LDA run on ordered NbAs₀.₂₅P₀.₇₅ (space group Cm, #8) (remark: doubtful: it includes the strain energy of another functional's geometry) finished: energy per atom referenced to the C2 atomic arrangement = -6.835 meV per atom
PBEsol run on Li2TaNbO6 (space group C2/m) finished: energy per atom referenced to the C2 atomic arrangement = -0.615 meV per atom